First-principles data

We ran SOGGA on the Zr-Ga-Sn compound Zr5GaSn3 in No. 193 and found that its density of states within about 0.4 eV of the Fermi energy is 0.643 states/eV per atom.
When the Au-Ag-Cu-In compound Au2AgCuIn in No. 160 is calculated with PET-MAD-S 1.6 (machine-learned potential), the incompressibility is 100 GPa.